First-principles data

formula	system	functional	remark	core-level Hf 4f7/2 binding energy (from the vacuum level of the adsorbate-free surface, calibrated to one measured line) [eV]
fluorinated (-111) surface of monoclinic HfO₂ with 18.3 F atoms per nm²	surface Hf atom (bonded to 7 O and F; 5.5 Å below the adsorbate-free surface's top heavy atom) beside intact adsorbed HfI4, surface coverage 0.76 nm⁻²	HSE06 ΔSCF on r2SCAN+rVV10 geometries	its lab check passed, but had no case like this; the surface is metastable, as it has a lower form; its calibration, in a metal, may not carry over; at best metastable, as a reacted form is lower; a bond of the surface opens; less sure for a transition metal in a compound	23.85